Computed values

Q: What does HSE06 on r2SCAN geometries give for an O atom (neighbours Ga at 1.94 Å (which has 5 O), Zn at 1.95 Å (4 O), In at 2.21 Å (5 O), In at 2.33 Å (4 O); 4.62 Å from the defect) at an O vacancy holding two H (charge +1; as one H on metal and a hydroxyl; the missing O was bonded to 1 In, 1 Ga and 1 Zn; nearest metals Ga at 1.7 Å, Zn at 2.0 Å, Zn at 2.9 Å, In at 3.0 Å and In at 3.6 Å) in low-density amorphous InGaZnO4 (5.24 g/cm³) (remark: a learned potential made the glass)?
A: The net s spin on the atom (in its PAW sphere) is 0.008 electrons and the net p spin on the atom (in its PAW sphere) is 0.045 electrons.